According to r²SCAN+rVV10 with HSE06 band edges, a Cr-for-Cd substitution (Cr$_{\mathrm{Cd}}$) in ordered CdTe$_{0.2}$S$_{0.8}$ in I$\bar{4}$m2 (2a site (0, 0, 0), most favorable growth conditions for the defect) has an energy of defect formation with the Fermi level at the gap centre of 0.93 eV.

According to r²SCAN+rVV10 with HSE06 band edges, a Sn-for-As substitution (Sn$_{\mathrm{As}}$) in InAsSe$_3$ in Cmc2$_1$ (at the defect's most favorable μ limit) (remark: further charges may be stable) has an energy of defect formation with the Fermi level at the gap centre of 0.32 eV.

At the r²SCAN with HSE06 band edges level, a Zr-for-Bi substitution (Zr$_{\mathrm{Bi}}$) in potassium bismuth fluoride (KBi$_4$F$_{13}$) in I$\bar{4}$ (at the defect's most favorable μ limit) (remark: further charges may be stable) shows an energy of defect formation with the Fermi level at the gap centre of -0.11 eV.

At the r²SCAN+rVV10 with HSE06 band edges level, a Br-for-Se substitution (Br$_{\mathrm{Se}}$) in GaAgP$_2$Se$_6$ in P$\bar{3}$1c (at the defect's most favorable μ limit) shows an energy of defect formation with the Fermi level at the gap centre of 1.19 eV.

According to r²SCAN+rVV10 with HSE06 band edges, S vacancy in Sb8Se9S3 in P-1 (site 2i at 0.18 0.94 0.12, in the growth that favours it most) (remark: further charges may be stable) has an energy of defect formation with the Fermi level at the gap centre of 0.92 eV.

According to r²SCAN+rVV10 with HSE06 band edges, a Hg-on-Mg antisite defect (Hg$_{\mathrm{Mg}}$) in ordered Mg$_{0.5}$Hg$_{0.5}$Se in P$\bar{4}$m2 (at the defect's most favorable μ limit) has an energy of defect formation with the Fermi level at the gap centre of 0.06 eV.

According to r²SCAN with HSE06 band edges, a C-for-N substitution (C$_{\mathrm{N}}$) in Hf$_3$O$_3$N$_2$ in Cm (2a site (0.56, 0, 0.36), most favorable growth conditions for the defect) (remark: further charges may be stable) has an energy of defect formation with the Fermi level at the gap centre of 2.40 eV.

At the r²SCAN+rVV10 with HSE06 band edges level, an interstitial H atom (H$_{\mathrm{i}}$) in ordered Mg$_{0.5}$Cd$_{0.5}$Te in R3m (at the defect's most favorable μ limit) shows an energy of defect formation with the Fermi level at the gap centre of 2.03 eV.